{"compound": "InF3 in its bulk form", "space_group": "R-3c", "system": "etch reaction InF3(s) + 3 CH3SH(g) → In(SCH3)3(g) + 3 HF(g)", "method": "rev-vdW-DF2//r²SCAN+rVV10", "remark": "only r2SCAN+rVV10 has a lab check's verdict", "net reaction energy per atom removed [eV]": 1.90}
{"compound": "bulk CuCl", "space_group": "F-43m", "system": "etch reaction CuCl(s) + HCOOH(g) → Cu(HCOO)(g) + HCl(g)", "method": "r²SCAN+rVV10", "net reaction energy per atom removed [eV]": 3.35}
{"compound": "CdF2 in its bulk form", "space_group": "Fm-3m", "system": "etch reaction CdF2(s) + 2 HCl(g) → CdCl2(g) + 2 HF(g)", "method": "HSE06-D3(BJ)//r²SCAN+rVV10", "remark": "only r2SCAN+rVV10 has a lab check's verdict", "net reaction energy per atom removed [eV]": 1.11}
{"compound": "ZnF2 in its bulk form", "space_group": "P42/mnm", "system": "etch reaction ZnF2(s) + 2 CF3COOH(g) → Zn(CF3COO)2(g) + 2 HF(g)", "method": "ωB97M-V//r²SCAN+rVV10", "remark": "only r2SCAN+rVV10 has a lab check's verdict", "net reaction energy per atom removed [eV]": 2.25}
{"compound": "CoCl2(10-14) plus one CoCl2 unit", "system": "reaction Co* + 2 Cl* + 2 HBr(g) → CoBr2(g) + 2 HCl(g) at the added Co atom (originally bonded to 4 Cl), 1.49 nm² surface cell", "method": "rev-vdW-DF2//r²SCAN+rVV10", "remark": "r2SCAN+rVV10 missed its lab check on which materials etch; its electronic state is in doubt", "net reaction energy per atom removed [eV]": 1.00}
{"compound": "(10-10) surface of LaCl3", "system": "reaction La* + 3 Cl* + H2(g) → La vacancy + LaHCl2(g) + HCl(g) at a top La atom (originally bonded to 8 Cl), 1.96 nm² surface cell", "method": "ωB97M-V//r²SCAN+rVV10", "remark": "r2SCAN+rVV10 missed its lab check on which materials etch", "net reaction energy per atom removed [eV]": 7.82}
{"compound": "(111) surface of CaF2", "system": "reaction Ca* + 2 F* + 2 Zn(C2H5)2(g) → Ca vacancy + Ca(C2H5)2(g) + 2 ZnF(C2H5)(g) at a top Ca atom (originally bonded to 7 F), 1.52 nm² surface cell", "method": "RPBE//r²SCAN+rVV10", "remark": "r2SCAN+rVV10 missed its lab check on which materials etch", "net reaction energy per atom removed [eV]": 7.95}
{"compound": "CuI in its bulk form", "space_group": "F-43m", "system": "etch reaction CuI(s) + 2 pyridine(g) → CuI(py)2(g) (py = pyridine)", "method": "HSE06-D3(BJ)//r²SCAN+rVV10", "remark": "only r2SCAN+rVV10 has a lab check's verdict", "net reaction energy per atom removed [eV]": 0.52}
{"compound": "(100) surface of HfF4", "system": "reaction Hf* + 4 F* + 4 CH3SH(g) → Hf vacancy + Hf(SCH3)4(g) + 4 HF(g) at a top Hf atom (originally bonded to 6 F), 1.52 nm² surface cell", "method": "ωB97M-V//r²SCAN+rVV10", "remark": "r2SCAN+rVV10 missed its lab check on which materials etch", "net reaction energy per atom removed [eV]": 7.39}
{"compound": "pristine α-Fe2O3(01-12)", "system": "reaction Fe* + 3 CH3OH(g) → Fe vacancy holding 3 H + Fe(OCH3)3(g) at a top Fe atom (originally bonded to 5 O), 1.35 nm² surface cell", "method": "ωB97M-V//r²SCAN+rVV10", "remark": "r2SCAN+rVV10 missed its lab check on which materials etch", "net reaction energy per atom removed [eV]": 0.38}
{"compound": "(10-14) surface of MnCl2", "system": "reaction Mn* + 2 Cl* + 2 PF3(g) → Mn vacancy + MnCl2(PF3)2(g) at a top Mn atom (originally bonded to 5 Cl), 1.58 nm² surface cell", "method": "ωB97M-V//r²SCAN+rVV10", "remark": "not checked against measurements", "net reaction energy per atom removed [eV]": 2.55}
{"compound": "pristine α-Al2O3(0001)", "system": "reaction Al* + 3 HCl(g) + PEt3(g) → Al vacancy holding 3 H + AlCl3(PEt3)(g) at a top Al atom (originally bonded to 3 O), 1.37 nm² surface cell", "method": "rev-vdW-DF2//r²SCAN+rVV10", "remark": "not checked against measurements", "net reaction energy per atom removed [eV]": -2.83}
{"compound": "GaF3(01-12) with one added GaF3 unit", "system": "reaction Ga* + 3 F* + CH3OH(g) → GaF2(OCH3)(g) + HF(g) at the added Ga atom (originally bonded to 6 F), 2.01 nm² cell", "method": "ωB97M-V//r²SCAN+rVV10", "remark": "r2SCAN+rVV10 missed its lab check on which materials etch", "net reaction energy per atom removed [eV]": 3.01}
{"compound": "bulk LaF3", "space_group": "P-3c1", "system": "etch reaction LaF3(s) + 3 CH3SH(g) → La(SCH3)3(g) + 3 HF(g)", "method": "r²SCAN+rVV10", "net reaction energy per atom removed [eV]": 7.25}
{"compound": "α-PdCl2(110)", "system": "reaction Pd* + 2 Cl* + 2 H2(g) → Pd vacancy + PdH2(g) + 2 HCl(g) at a top Pd atom (originally bonded to 4 Cl), 1.55 nm² cell", "method": "rev-vdW-DF2//r²SCAN+rVV10", "remark": "r2SCAN+rVV10 missed its lab check on which materials etch", "net reaction energy per atom removed [eV]": 4.98}
{"compound": "(-111) surface of HfF4", "system": "reaction Hf* + 4 F* + 4 SiH4(g) → Hf vacancy + HfH4(g) + 4 SiH3F(g) at a top Hf atom (originally bonded to 6 F), 1.78 nm² surface cell", "method": "RPBE//r²SCAN+rVV10", "remark": "r2SCAN+rVV10 missed its lab check on which materials etch", "net reaction energy per atom removed [eV]": 6.20}
{"compound": "SrF2 in its bulk form", "space_group": "Fm-3m", "system": "etch reaction SrF2(s) + Hdmae(g) → SrF(dmae)(g) + HF(g) (dmae = 2-dimethylaminoethoxide)", "method": "HSE06-D3(BJ)//r²SCAN+rVV10", "remark": "only r2SCAN+rVV10 has a lab check's verdict", "net reaction energy per atom removed [eV]": 4.86}
{"compound": "α-AlF3(01-12) at its fivefold site", "system": "reaction Al* + 3 F* + 2 iPrOH(g) → Al vacancy + AlF(OiPr)2(g) + 2 HF(g) at a top Al atom (originally bonded to 5 F), 1.92 nm² cell", "method": "r²SCAN+rVV10", "remark": "this method missed its lab check on which materials etch", "net reaction energy per atom removed [eV]": 6.65}
{"compound": "NiCl2(10-14) with one added NiCl2 unit", "system": "reaction Ni* + 2 Cl* + H2(g) → NiHCl(g) + HCl(g) at the added Ni atom (originally bonded to 4 Cl), 1.44 nm² cell", "method": "ωB97M-V//r²SCAN+rVV10", "remark": "r2SCAN+rVV10 missed its lab check on which materials etch", "net reaction energy per atom removed [eV]": 2.89}
{"compound": "fluorinated monoclinic HfO2(-111), with 18.3 F per nm²", "system": "reaction Hf* + 4 F* + 3 Zn(C2H5)2(g) → Hf vacancy + HfF(C2H5)3(g) + 3 ZnF(C2H5)(g) at a top Hf atom (originally bonded to 6 F; already out on the surface, 6.3 Å from its lattice site), in a rebuilt form of the surface, 1.31 nm² cell", "method": "r²SCAN+rVV10", "remark": "this method missed its lab check on which materials etch; the surface has many rebuilt forms, and lower ones may exist; the surface is metastable, as it has a lower form", "net reaction energy per atom removed [eV]": 6.11}
{"compound": "clean TiO2(110) (rutile)", "system": "reaction Ti* + 4 Htfac(g) → Ti vacancy holding 4 H + Ti(tfac)4(g) (tfac = trifluoroacetylacetonate) at a top Ti atom (originally bonded to 5 O), 1.15 nm² surface cell", "method": "ωB97M-V//r²SCAN+rVV10", "remark": "r2SCAN+rVV10 missed its lab check on which materials etch; sensitive to the slab's thickness", "net reaction energy per atom removed [eV]": -1.53}
{"compound": "bulk Ni", "space_group": "Fm-3m", "system": "etch reaction Ni(s) + 2 HCl(g) + PMe3(g) → NiCl2(PMe3)(g) + H2(g)", "method": "r²SCAN+rVV10", "remark": "a structure isn't fully relaxed; another spin state is close in energy", "net reaction energy per atom removed [eV]": -0.63}
{"compound": "(001) surface of SnF4", "system": "reaction Sn* + 4 F* + 3 HBr(g) → Sn vacancy + SnFBr3(g) + 3 HF(g) at a top Sn atom (originally bonded to 6 F), 1.65 nm² surface cell", "method": "rev-vdW-DF2//r²SCAN+rVV10", "remark": "r2SCAN+rVV10 missed its lab check on which materials etch", "net reaction energy per atom removed [eV]": 1.59}
{"compound": "fluorinated rutile SnO2(110) surface with F coverage of 9.3 nm⁻²", "system": "reaction Sn* + 4 F* + 4 CH3OH(g) → Sn vacancy + Sn(OCH3)4(g) + 4 HF(g) at a top Sn atom (originally bonded to 5 O and 1 F), 1.29 nm² surface cell", "method": "HSE06-D3(BJ)//r²SCAN+rVV10", "remark": "r2SCAN+rVV10 missed its lab check on which materials etch; sensitive to the slab's thickness", "net reaction energy per atom removed [eV]": 6.87}
{"compound": "clean hexagonal La2O3(0001) surface", "system": "reaction La* + 3 HCl(g) + 2 pyridine(g) → La vacancy holding 3 H + LaCl3(py)2(g) (py = pyridine) at a top La atom (originally bonded to 6 O), 1.20 nm² surface cell", "method": "rev-vdW-DF2//r²SCAN+rVV10", "remark": "not checked against measurements", "net reaction energy per atom removed [eV]": -3.22}